First-principles data

Task: estimate the rev-vdW-DF2 result for the reaction RuO(dmbd)* → Ru(dmbd)* + O* on Ru(10-11) (dmbd: 2,3-dimethylbutadiene) (remark: the barrier may be far too high, as the path may not begin at the reactant's lowest pose).
Answer: Ru-O distance in the transition state (breaking bond) 2.42 Å, magnitude of the transition state's imaginary frequency (rigid slab) 129 cm-1, net Bader charge on the adsorbate in the transition state -0.64 e and zero-point correction to the forward barrier 0.06 eV